Task: estimate the RPBE result for a single Mo adatom on the Co_0.75In_0.25 top layer of Co(0001) (remark: the added element's arrangement is assumed).
Answer: distance to the nearest Co atom (at the easiest hop's saddle) 2.11 Å, height above the clean surface's outermost atom (at the easiest hop's saddle) 0.80 Å, Bader charge (at the easiest hop's saddle) 0.25 e and magnitude of its Hirshfeld spin moment (at the easiest hop's saddle) 1.44 μB